Calculated properties

At the r2SCAN meta-GGA level, the polar Pca2₁ phase of ZrO₂ with 6.25 cat.% Nd and compensating vacancies on 1.56% of O sites (in-plane lattice fixed to the polar phase's (001) plane at -2% biaxial strain, most stable orientation of this phase, one Zr₃₀Nd₂O₆₃ special quasirandom structure) (remark: not checked against measurements; 4f levels left out) shows a calculated energy band gap (counting any defect levels) of 3.9 eV. According to HSE06 on r2SCAN+rVV10 geometries, Y/P co-doped tetragonal Hf₀.₅Zr₀.₅O₂ (P42/nmc) with 3.12% Y and 3.12% P on the cation sites (stress-free, Hf₁₅Zr₁₅YPO₆₄ SQS supercell, one configuration) (remark: not checked against measurements) has a calculated energy band gap (counting any defect levels) of 5.9 eV. According to HSE06 on r2SCAN+rVV10 geometries, gallium-doped ZrO₂, antipolar orthorhombic phase (Pbca), 6.25% of cation sites doped, 1.56% of oxygen sites vacant as compensation (in-plane lattice fixed to the polar phase's (001) plane at -3% biaxial strain, most stable orientation of this phase, one Zr₃₀Ga₂O₆₃ special quasirandom structure) (remark: not checked against measurements) has a calculated energy band gap (counting any defect levels) of 5.1 eV. According to DFT (PBEsol), Y-doped layered hexagonal AlN (33.3% of cation sites, layers held flat) (-3% biaxial strain relative to the wurtzite phase's (0001) plane, one Al₃₂Y₁₆N₄₈ SQS cell) (remark: the same calculation in HSE06 missed its lab check) has a calculated energy band gap (counting any defect levels) of 1.6 eV. At the HSE06 on r2SCAN+rVV10 geometries level, AlN in the flat-layer P6_3/mmc-type hexagonal structure (planarity imposed), with Zn on 16.7% and Hf on 16.7% of cation sites (+3% biaxial strain relative to the wurtzite phase's (0001) plane, one Al₃₂Zn₈Hf₈N₄₈ SQS cell) (remark: this method missed its lab check) shows a calculated energy band gap (counting any defect levels) of 1.9 eV.